Computed values

Compound  System  Theory  Remark  Adsorption energy (negative if bound) [eV]
AlMe3 adsorbed on amorphous Si3N4 with 4.3 F and 4.3 NH per nm²  coverage 0.86 per nm², intact  RPA+rSE@PBEsol//r2SCAN+rVV10  not checked against measurements; one small patch, and a learned potential made the glass; counts from the monomer, though the vapour can be largely dimers; the surface is metastable, as it has a lower form  -1.01
BuOH adsorbed on α-cristobalite SiO2(101) with 2.4 OSiMe3 and 2.4 OH per nm²  coverage 0.61 per nm², intact  rev-vdW-DF2//r2SCAN+rVV10  not checked against measurements; one of several forms of this termination  -0.81
TaCl5 adsorbed on bare Si(100), with buckled dimers (p(2×2))  coverage 0.85 per nm², intact  ωB97M-V//r2SCAN+rVV10  the same calculation in r2SCAN+rVV10 missed its lab check; partly dissociated, with a bond stretched by over 18%; at best metastable, as a reacted form is lower in r2SCAN+rVV10  -2.49
MoH2Cp2 adsorbed on Mo(110) precovered with 4.6 H per nm²  1.75 nm² cell  r2SCAN+rVV10//rev-vdW-DF2  the same calculation in rev-vdW-DF2 missed its lab check on clean surfaces  -4.93
acetone adsorbed on TiN(111), with a full layer of NH in the places of the next N  coverage 1.08 per nm², intact  vdW-DF2  not checked against measurements; an idealized termination  -0.38
tBuOH adsorbed on bare Ru(0001)  coverage 0.99 per nm², intact  r2SCAN+rVV10  this method missed its lab check  -1.10
SiMeCl3 adsorbed on hydroxylated α-Al2O3(0001), with 15.3 bridging OH per nm²  coverage 0.73 per nm², intact  ωB97M-V//r2SCAN+rVV10  not checked against measurements  -0.57
SiCl$_4$ on dimer-reconstructed diamond(100) (2×1) with a single H on each dimer atom  coverage 0.99 per nm², intact  RPA+rSE@PBEsol//r2SCAN+rVV10  not checked against measurements  -0.33
hexafluorobutadiene adsorbed on fluorinated wurtzite ZnO(10-10), with 11.9 F per nm²  coverage 0.75 per nm², intact  ωB97M-V//r2SCAN+rVV10  not checked against measurements; the surface is metastable, as it has a lower form; a bond of the surface opens  -0.95
O2 adsorbed on hydroxylated monoclinic HfO2(-111), with 2.3 terminal OH, 2.3 bridging OH and 2.3 H2O per nm²  coverage 0.76 per nm², intact  HSE06-D3//r2SCAN+rVV10  not checked against measurements  -0.16
HF adsorbed on Ge(100)-(2×1), with one OH and one H on each dimer, and every OH on the same side of the row  coverage 0.78 per nm², intact  HSE06-D3//r2SCAN+rVV10  not checked against measurements  -0.75
ZnCl$_2$ adsorbed on Rh(111) with an Zn precoverage of 11.9 nm⁻²  1.01 nm² cell  r2SCAN+rVV10//rev-vdW-DF2  the same calculation in rev-vdW-DF2 missed its lab check on clean surfaces; the surface itself rearranges; an adsorbed state may be short-lived; the slab's lower magnetic state isn't used  -3.40